Simulation summary

[DFT-r2SCAN] Mg4La3Ge4 (Immm): Bader partial charge averaged over La sites = 1.30 e, Bader partial charge averaged over Mg sites = 1.33 e, Bader partial charge averaged over Ge sites = -2.30 e
[r2SCAN+rVV10] PdC10N2H8Br2Cl2 (P-1): elastic modulus c24 = 2.3 GPa, elastic modulus c25 = -2.2 GPa, elastic modulus c26 = 1.5 GPa, elastic modulus c34 = 5.3 GPa, elastic modulus c35 = -10.2 GPa, elastic modulus c36 = -4.8 GPa